{"compound": "amorphous mixed oxide of indium, gallium and zinc in the atomic proportions 3:2:1", "system": "O atom (neighbours Ga at 1.81 Å (which has 4 O), Zn at 2.06 Å (5 O), In at 2.23 Å (6 O), In at 2.31 Å (6 O); 2.72 Å from the defect) at an O vacancy (charge +2; the missing O was bonded to 1 In, 2 Ga and 1 Zn; nearest metals Zn at 2.4 Å, Ga at 2.5 Å, In at 2.8 Å, Ga at 2.9 Å and Ga at 3.5 Å), 1 eV broadening, energy scale calibrated to ZnO's measured peak", "method": "r²SCAN with a full core hole", "remark": "such values missed their lab check; a learned potential made the glass", "onset of the O K-edge absorption (where the cross-section reaches 0.25 Mb) [eV]": 532.22, "centroid of the O K-edge absorption (over 528 to 548 eV) [eV]": 538.39, "peak energy of the O K-edge absorption (1st of 3 peaks) [eV]": 534.1, "peak energy of the O K-edge absorption (2nd of 3 peaks) [eV]": 537.5, "peak energy of the O K-edge absorption (3rd of 3 peaks) [eV]": 542.3}
{"compound": "monoclinic zirconia", "system": "vacancy-Ti pair (Va_O–Ti_Zr), charge -1, spin 1/2, on the O site with 3 Zr at a mean 2.09 Å, about C1 symmetry, nucleus: Zr with 6 O at 2.04 to 2.29 Å, 3.36 Å from the atom with the most spin", "method": "HSE06 hybrid DFT", "remark": "hardly checked against measurements for such a metal; the isotropic part lacks core polarization", "axial ⁹¹Zr hyperfine coupling b (A∥ = a + 2b) [MHz]": -2.29}
{"compound": "interstitial Co in amorphous BN with sp²-hybridized bonding", "system": "charge -1, Fermi level at mid-gap, mean over cells' lowest sites", "method": "r²SCAN+rVV10 on r²SCAN geometries", "remark": "not checked against measurements; the glass is a bond-switching model; the guest binds to a flaw of the glass in some cells; the glass settled further in some cells", "solution energy (against bulk Co) [eV]": 0.80, "solution energy (against a free Co atom) [eV]": -4.10}
{"compound": "amorphous mixed oxide of indium, gallium and zinc in the atomic proportions 1:4:1", "system": "Ga atom (bonded to 5 O; 3.47 Å from the defect) at an O vacancy holding one H (charge -1; as H on metal; the missing O was bonded to 3 Ga and 1 Zn; nearest metals Ga at 1.5 Å, Ga at 1.8 Å, Zn at 2.2 Å, Ga at 2.4 Å and Zn at 3.4 Å)", "method": "HSE06 on r²SCAN geometries", "remark": "such values missed their lab check; a learned potential made the glass; it may ionize in a larger cell; metals trap two of the electrons, and in HSE06 such forms are almost never as stable as charge +1", "quadrupole coupling C_Q of ⁷¹Ga [MHz]": -15.4}
{"compound": "hexagonal La2O3", "space_group": "P-3m1", "system": "Hf on La's site next to a vacancy of O, charge -2, spin 3/2, on the O site with 4 La at a mean 2.39 Å, about C3v symmetry, nucleus: O with 4 La at 2.35 to 2.48 Å, 5.89 Å from the atom with the most spin", "method": "HSE06 hybrid DFT", "remark": "the ground state is unsure", "principal ¹⁷O hyperfine value (smallest in size) [MHz]": -2.01, "principal ¹⁷O hyperfine value (middle in size) [MHz]": -2.01, "principal ¹⁷O hyperfine value (largest in size) [MHz]": -2.71, "core-polarization part of the isotropic ¹⁷O hyperfine coupling [MHz]": 0.14}
{"compound": "β-Si3N4(0001) surface terminated with 6.0 NH2 and 6.0 NH per nm²", "system": "band of the C-C stretch of CH3 bonded to C (mixed with the C-C stretch of C bonded to three C and Ru; the lower in wavenumber of 2 such; one mode per cell) at the reacting site after the step Ru(dmbd)(CO)3 → Ru(dmbd)(CO)2* + CO (dmbd = 2,3-dimethylbutadiene), 1.5 nm² cell", "method": "DFT (PBEsol)", "remark": "the product may have lower forms", "mean length of the stretching bonds [Å]": 1.496}
{"compound": "1H-MoS2 monolayer (free-standing) with two nearest-possible S vacancies on opposite faces, plus one B atom", "method": "rev-vdW-DF2 on r²SCAN+rVV10 geometries", "remark": "r2SCAN+rVV10 missed the one such barrier measured; bonds of the sheet break open; only between two bound sites, not for getting free; leaving the opening costs more; partly strain, at r2SCAN+rVV10's lattice constant", "barrier to pass through the sheet from where it lands [eV]": 0.69}
{"compound": "titanium diboride", "space_group": "No. 191", "system": "Zn atom occupying a Ti lattice site (Zn_Ti), rich limits set by the pure elements or spontaneous vacancies, ignoring other compounds", "method": "PBEsol on r²SCAN geometries", "remark": "not checked against measurements; may not be converged with the cell's size", "solution energy (Ti-rich, Zn from bulk Zn) [eV]": 5.10, "solution energy (B-rich, Zn from bulk Zn) [eV]": 1.71}
{"compound": "the aqueous cleavage of the Ta-O bond of TaO(OH)2-OTaO(OH)2 (a cluster model of Ta2O5) by water (helped by NH3)", "system": "3 further explicit waters, etchant at 1 mol/L, hydrolysis", "method": "LC-ωPBE-D3(BJ)/SMD//B3LYP-D4", "remark": "this method missed its lab check; no saddle was found, so a constrained structure stands in for it; includes the metal's uptake of water; the metal may hold too few waters; forms with a further bridge, which can be much lower, were left out", "Gibbs energy of the transition state relative to the separated reactants (Ta-O breaks, 25 °C) [kJ/mol]": -59.7}
{"compound": "pristine (110) facet of GaP", "system": "reaction SbH3(g) → SbH2* + H* (dissociative adsorption; SbH2 goes to the Ga atom and H to the P atom) at two bonded surface atoms (bare Ga and bare P), 1.25 nm² cell", "method": "transition-state theory on r²SCAN+rVV10", "remark": "this method missed its lab check on barriers", "log10 of the rate of crossing the barrier in s⁻¹ (from the gas at 1 Torr, per free site, 400 °C)": 0.1, "log10 of the rate of crossing the barrier in s⁻¹ (from the gas at 1 Torr, per free site, 550 °C)": 0.7, "log10 of the rate of crossing the barrier in s⁻¹ (from the gas at 1 Torr, per free site, 700 °C)": 1.0, "log10 of the rate constant of crossing the barrier in s⁻¹ (from the adsorbed state, 400 °C)": 5.7, "log10 of the rate constant of crossing the barrier in s⁻¹ (from the adsorbed state, 550 °C)": 7.1, "log10 of the rate constant of crossing the barrier in s⁻¹ (from the adsorbed state, 700 °C)": 8.0}
{"compound": "decomposition of SiH2Cl2* to SiHCl2* + H* on Ru/Si-terminated RuSi(110) in the CsCl structure type, preloaded with 7.2 Cl/nm²", "system": "0.97 nm² cell", "method": "harmonic transition-state theory on RPBE//rev-vdW-DF2", "remark": "the layer rearranges into a higher form than its reference, and a lower one may exist; an adsorbed state may be short-lived; the surface itself rearranges", "log10 of the backward rate constant in s⁻¹ (300 °C, per site at unit coverages)": 11.9}
{"compound": "BH3(a) → BH2(a) + H(a) on Rh(111) precovered with 1.3 hexafluoroacetylacetonato ligands/nm²", "system": "1.57 nm² cell, hfac: hexafluoroacetylacetonate", "method": "RPBE//rev-vdW-DF2", "remark": "any barrier to entering the layer is left out", "energy of the transition state relative to the gas-phase reactant [eV]": -1.93}
{"compound": "MoP", "space_group": "P-6m2", "system": "Si migration by the vacancy mechanism, on P's site, paired with a vacancy of P, rich limits set by the pure elements or spontaneous vacancies, ignoring other compounds", "method": "RPBE on r²SCAN geometries", "remark": "the same calculation in r2SCAN missed its lab check; diffusion in real samples may be far faster", "activation energy of diffusion with equilibrium vacancies (Mo-rich) [eV]": 3.38, "activation energy of diffusion with equilibrium vacancies (P-rich) [eV]": 4.64}
{"compound": "amorphous mixed oxide of indium, gallium and zinc in the atomic proportions 1:3:6", "system": "O atom (bonded to 1 In, 1 Ga and 2 Zn; 3.07 Å from the defect) at an O vacancy holding one H (charge -1; as H on metal; the missing O was bonded to 1 Ga and 2 Zn; nearest metals Ga at 1.8 Å, Zn at 1.9 Å, Zn at 2.5 Å, Ga at 2.9 Å and Zn at 3.4 Å)", "method": "LAK on r²SCAN geometries", "remark": "such values missed their lab check; a learned potential made the glass; it may ionize in a larger cell; metals trap two of the electrons, and in HSE06 such forms are almost never as stable as charge +1", "quadrupole coupling C_Q of ¹⁷O [MHz]": -1.63}
{"compound": "second transition state in the aqueous cleavage of the Si-Si bond of SiH2-SiH2 in the ring SiH2(SiH2)4 (a cluster model of amorphous silicon) by water", "system": "3 further explicit waters, in pure water, direct path with no adduct; at this point: 2 H transfers", "method": "B3LYP-D4/C-PCM", "Si-Si distance (bond to the leaving group) [Å]": 3.920, "magnitude of the imaginary frequency [cm-1]": 1032}
{"compound": "Zn2SiO4 in non-crystalline form", "system": "reaction Si-O + HCl → Si-Cl + H-O of one molecule with one Si-O bond, mean over 3 typical bonds", "method": "rev-vdW-DF2 on r²SCAN+rVV10 geometries", "remark": "the same calculation in r2SCAN+rVV10 missed its lab check on reaction energies; a learned potential made the glass; the search is unsure in glasses with a metal; many such bonds gave no path; at some sites the attacked bond doesn't fully break; at some sites it includes a lasting rearrangement of the glass", "reaction energy (from the free gas and the empty glass, negative if favourable) [eV]": 1.75}
{"compound": "the first transition state in the aqueous cleavage of the Si-O bond of Si(OH)2-O in the ring Si(OH)2O(SiH2O)4 (a cluster model of SiO2) by HF with HCl", "system": "3 further explicit waters, etchant at 1 mol/L, its parts already together, associative path; at this point: Si-F forms and H transfer", "method": "ωB97M-V/SMD//B3LYP-D4", "Si-O Wiberg bond order (bond to the leaving group)": 0.61, "intrinsic atomic orbital charge on the central Si [e]": 1.90, "intrinsic atomic orbital charge on the leaving O [e]": -1.01, "Si-F Wiberg bond order (forming bond)": 0.24}
{"compound": "monoclinic hafnium oxide", "system": "H-W pair (H_i–W_Hf), charge +1, spin 1, about C1 symmetry, nucleus: H with 1 O at 0.98 Å and 1 Hf at 2.35 Å, part of the defect, 2.57 Å from the atom with the most spin", "method": "HSE06 hybrid DFT", "principal ¹H hyperfine value (smallest in size) [MHz]": 4.95, "principal ¹H hyperfine value (middle in size) [MHz]": 5.20, "principal ¹H hyperfine value (largest in size) [MHz]": 17.1}
{"compound": "bare GaP (001) slab with a mixed-dimer 2×4 reconstruction", "system": "neutral Si atom on Ga's site, 2.36 nm² cell", "method": "r²SCAN+rVV10", "remark": "the reference's carrier lies at the surface, so it depends on that one's depth", "Bader charge of the Si atom (in the top atomic layer) [e]": 0.39, "Bader charge of the Si atom (in the second atomic layer (a fourfold site next to one cation)) [e]": 1.34, "Bader charge of the Si atom (in the second atomic layer (a fourfold site next to two cations)) [e]": 0.72, "Bader charge of the Si atom (in the second atomic layer (a threefold site next to one cation)) [e]": 0.80, "Bader charge of the Si atom (in the fourth atomic layer) [e]": 2.12, "Bader charge of the Si atom (in the sixth atomic layer) [e]": 2.06}
{"compound": "N_i near the a-Al2O3/a-InGaZn4O7 interface", "system": "1.7 Å into the amorphous InGaZn4O7 from interface 1, bonded to 1 Al + 2 O at charge +3, bonded to 1 O + 3 Zn at charge -1", "method": "TASK", "remark": "one site in one model; shallow levels aren't counted; a more oxidized form may be more stable; its depth differs with its charge", "stable charge with the Fermi level at the VBM of amorphous InGaZn4O7 [e]": 3, "stable charge with the Fermi level at the CBM of amorphous InGaZn4O7 [e]": -1}
{"compound": "a shorted capacitor of tetragonal (P4mm) PbZr0.5Ti0.5O3 (001) between Pt(001) electrodes", "system": "16 cation planes thick, ending in (Zr,Ti)O2 below and PbO above, ordered alloy, fcc Pt strained to fit the film, abrupt single-domain model, polarized toward the top interface, planes counted from the interface that the polarization points away from", "method": "r²SCAN+rVV10", "remark": "not checked against measurements", "out-of-plane polar cation-anion offset in cation plane 1 [Å]": 0.30, "out-of-plane polar cation-anion offset in cation plane 2 [Å]": 0.44, "out-of-plane polar cation-anion offset in cation plane 3 [Å]": 0.35, "out-of-plane polar cation-anion offset in cation plane 4 [Å]": 0.47, "out-of-plane polar cation-anion offset in cation plane 5 [Å]": 0.35, "out-of-plane polar cation-anion offset in cation plane 6 [Å]": 0.47}
{"compound": "amorphous In-Zn oxide (In:Zn = 2:1)", "system": "O atom (bonded to 4 In at 2.13 to 2.41 Å) (the higher in coupling of 2 such), defect-free, quenched sample 7", "method": "r²SCAN with semicore states", "remark": "such values missed their lab check; a learned potential made the glass", "quadrupole coupling C_Q of ¹⁷O [MHz]": 1.86}
{"compound": "adsorbed Hf monomer at a type-B step (triangular microfacet) on Ru(0001)", "method": "RPBE", "remark": "the same calculation in r2SCAN+rVV10 missed its lab check on barriers", "hopping barrier on the upper terrace [eV]": 0.352, "hopping barrier along the step's foot [eV]": 0.360, "barrier for descending the step by a hop, from its upper edge [eV]": 0.963, "Ehrlich-Schwoebel barrier by a hop (descent saddle less terrace saddle) [eV]": 0.827, "barrier for descending the step by exchange, from its upper edge [eV]": 0.637, "Ehrlich-Schwoebel barrier by exchange (descent saddle less terrace saddle) [eV]": 0.501}
{"compound": "GaAlAs2 (P-4m2) at a substitutional C doping level of 1.4×10²¹/cm³ (12.5% of Al positions)", "system": "ordered alloy, periodic array of neutral dopants, at the undoped r2SCAN lattice, no spin-orbit coupling", "method": "r2SCAN meta-GGA", "remark": "not checked against measurements", "share of the conduction band edge on C [%]": 2.4, "spin splitting of the conduction band edge (minority minus majority) [eV]": 0.014}
{"compound": "alpha-alumina", "system": "Ru at an interstitial site (Ru_i), charge +3, spin 1/2, about C1 symmetry, nucleus: Al with 6 O at 1.85 to 1.99 Å, 3.37 Å from the atom with the most spin, the higher in isotropic coupling's size of 2 such", "method": "r²SCAN on HSE06 geometries", "remark": "the isotropic part lacks core polarization", "isotropic ²⁷Al hyperfine coupling a [MHz]": 9.85, "axial ²⁷Al hyperfine coupling b (A∥ = a + 2b) [MHz]": 1.41}
{"compound": "amorphous GaZnO_x (Ga/Zn = 1/1)", "system": "O atom (bonded to 1 Ga and 2 Zn; 3.33 Å from the defect) at an O vacancy holding one H (charge -1; as H on metal; the missing O was bonded to 2 Ga and 1 Zn; nearest metals Ga at 1.4 Å, Ga at 2.0 Å, Zn at 2.0 Å, Ga at 3.3 Å and Ga at 3.5 Å)", "method": "LAK on r²SCAN geometries", "remark": "such values missed their lab check; a learned potential made the glass; metals trap two of the electrons; includes a lasting rearrangement of the glass", "quadrupole coupling C_Q of ¹⁷O [MHz]": 4.93}
{"compound": "amorphous mixed oxide of indium, gallium and zinc in the atomic proportions 2:1:1", "system": "O atom (bonded to 2 In, 1 Ga and 1 Zn; 3.25 Å from the defect) at an O vacancy (charge 0; the missing O was bonded to 1 In, 2 Ga and 1 Zn; nearest metals Ga at 1.6 Å, Ga at 1.6 Å, In at 2.2 Å, Zn at 2.4 Å and In at 3.7 Å)", "method": "HSE06 on r²SCAN geometries", "remark": "such values missed their lab check; a learned potential made the glass", "quadrupole coupling C_Q of ¹⁷O [MHz]": -1.90}
{"compound": "β-Ga2O3", "space_group": "C2/m", "system": "S on O's site, charge +3, spin 1/2, on the O site with 3 Ga at a mean 1.91 Å, about C1 symmetry, nucleus: O with 3 Ga at 1.86 to 1.98 Å, 2.7 Å from the atom with the most spin", "method": "HSE06 hybrid DFT", "remark": "this charge is never the stable one", "principal ¹⁷O hyperfine value (smallest in size) [MHz]": -4.94, "principal ¹⁷O hyperfine value (middle in size) [MHz]": -5.05, "principal ¹⁷O hyperfine value (largest in size) [MHz]": -41.0, "core-polarization part of the isotropic ¹⁷O hyperfine coupling [MHz]": 9.89}
{"compound": "OsAl", "space_group": "Pm-3m", "system": "Sn on Al's site, rich limits set by the pure elements or spontaneous vacancies, ignoring other compounds", "method": "r2SCAN meta-GGA", "remark": "not checked against measurements", "solution energy (Os-rich, Sn from bulk Sn) [eV]": 1.03, "solution energy (Al-rich, Sn from bulk Sn) [eV]": 1.92}
{"compound": "platinum dialuminide", "space_group": "No. 225", "system": "C at an interstitial site (C_i), C takes a site of Pt and pushes that atom out, under 1 bar each of CH4 and H2, if no compound forms", "method": "PBEsol on rescaled r²SCAN geometries", "remark": "not checked against measurements; the lowest interstitial has a host atom off its site, which may take a high barrier to reach; in the undisturbed crystal it would dissolve less, bind to vacancies more strongly and perhaps move faster", "log10 of the solubility in C atoms per host atom (100 °C)": -34.6, "log10 of the solubility in C atoms per host atom (400 °C)": -16.1, "log10 of the solubility in C atoms per host atom (800 °C)": -7.3}
{"compound": "O interstitial in 5:1:6 (In:Ga:Zn) amorphous In-Ga-Zn oxide", "system": "mean over sites", "method": "r2SCAN meta-GGA", "remark": "a learned potential made the glass; not checked against measurements; it may sooner change its charge at some sites; a lower hop is often missed", "lowest single-hop barrier (charge -2, the spare oxide ion moves on) [eV]": 0.75}
{"compound": "atomic N adsorbed on GaN(10-10), with one OH on each top Ga and one H on each top N", "system": "coverage 1.01 per nm²", "method": "ωB97M-V//r²SCAN+rVV10", "remark": "not checked against measurements; at best metastable, as a reacted form is lower in r2SCAN+rVV10; a bond of the surface opens", "adsorption energy (negative if bound) [eV]": -0.88, "adsorption energy (against half a free N2 molecule) [eV]": 4.12}